formula	symmetry	case	theory	remark	result
OH/NH-terminated β-Si3N4(0001) (6.0 and 6.0 nm⁻², respectively)	-	ordered monolayer of the aminosilane C6H17NSi (O-H* + R-SiMe2(NMe2) → O-SiMe2R* + HNMe2, R = ethyl), 2 molecules/nm², 1 per cell	rev-vdW-DF2	not checked against measurements	reaction energy per molecule (from the uncoated surface and the gas, negative if favourable) -1.02 eV; reaction energy per area (from the uncoated surface and the gas, negative if favourable) -2.0 eV/nm²
TaN	No. 187	WC-type phase, stretched in the [0001] direction under uniaxial stress conditions	DFT-r2SCAN	-	distance between the Ta-N neighbours that the load stretches most (at 0% tensile strain) 2.226 Å; distance between the Ta-N neighbours that the load stretches most (at 1% tensile strain) 2.233 Å; distance between the Ta-N neighbours that the load stretches most (at 2.5% tensile strain) 2.244 Å; distance between the Ta-N neighbours that the load stretches most (at 5% tensile strain) 2.264 Å; distance between the Ta-N neighbours that the load stretches most (at 7.5% tensile strain) 2.284 Å; distance between the Ta-N neighbours that the load stretches most (at 10% tensile strain) 2.306 Å